Formula	Space group	Theory	Remark	E_f [eV/atom]
Ca2LaAg2Al7	R-3m	rVV10	doubtful: it includes the strain energy of another functional's geometry	-0.36